First-principles data

HI₂Rb (I4/mcm, No. 140); r²SCAN; density 3.696 g/cm³; mean distance to the nearest neighbour 2.389 Å; lattice constant a 8.196 Å; lattice constant c 9.104 Å; mean distance from the Rb site to its 8 nearest neighbours 3.814 Å
IrPt₂Sn (P4/mmm, No. 123); r²SCAN; density 18.24 g/cm³; mean distance to the nearest neighbour 2.796 Å; lattice constant a 3.954 Å; lattice constant c 4.083 Å; mean distance from the Ir site to its 12 nearest neighbours 2.827 Å
Ta4WMoCu2 (Amm2); r²SCAN; density 14.76 g/cm³; mean distance to the nearest neighbour 2.736 Å; lattice constant a 3.269 Å; lattice constant b 6.088 Å; lattice constant c 12.79 Å; mean distance from the Cu site to its 8 nearest neighbours 2.743 Å
GeSnZr₄ (Imma, No. 74); r²SCAN; density 7.121 g/cm³; mean distance to the nearest neighbour 2.862 Å; lattice constant a 5.720 Å; lattice constant b 5.743 Å; lattice constant c 15.79 Å; mean distance from Ge to its 9 nearest neighbours 2.936 Å
K3YLu2Te6 (C2/m); r²SCAN; density 5.245 g/cm³; mean distance to the nearest neighbour 3.168 Å; lattice constant a 7.692 Å; lattice constant b 13.32 Å; lattice constant c 8.559 Å; β of the conventional cell 107.4 °
ZnPb2Sn2Te5 (Imm2); r²SCAN; density 7.030 g/cm³; mean distance to the nearest neighbour 3.020 Å; lattice constant a 4.415 Å; lattice constant b 6.383 Å; lattice constant c 22.72 Å; mean distance from the Zn site to its 6 nearest neighbours 3.056 Å
HfLuO₆Sb (P312, No. 149); r²SCAN; density 8.201 g/cm³; mean distance to the nearest neighbour 2.033 Å; lattice constant a 5.315 Å; lattice constant c 4.727 Å; mean distance from the Lu site to its 6 nearest neighbours 2.264 Å
Ag₈Ga (I4/mmm, No. 139); r²SCAN; density 10.05 g/cm³; mean distance to the nearest neighbour 2.874 Å; lattice constant a 8.729 Å; lattice constant c 4.044 Å; mean distance from the Ag site to its 12 nearest neighbours 2.895 Å
SbTiZn₂ (I4̄m2, No. 119); r²SCAN; density 7.359 g/cm³; mean distance to the nearest neighbour 2.771 Å; lattice constant a 3.919 Å; lattice constant c 8.829 Å; mean distance from the Ti site to its 12 nearest neighbours 2.891 Å
S₃Se₃Sn₂Zr (P3m1, No. 156); r2SCAN+D3(BJ); density 5.026 g/cm³; mean distance to the nearest neighbour 2.630 Å; lattice constant a 3.730 Å; lattice constant c 18.15 Å; mean distance from the Sn site to its 6 nearest neighbours 2.613 Å
Ti2Te (P63/mmc); r²SCAN; density 6.126 g/cm³; mean distance to the nearest neighbour 2.783 Å; lattice constant a 3.420 Å; lattice constant c 11.95 Å; mean distance from the Ti site to its 7 nearest neighbours 2.903 Å
HfS₆Ti₂ (P3̄1m, No. 162); r2SCAN+D3(BJ); density 4.266 g/cm³; mean distance to the nearest neighbour 2.441 Å; lattice constant a 6.035 Å; lattice constant c 5.759 Å; mean distance from the Ti site to its 6 nearest neighbours 2.431 Å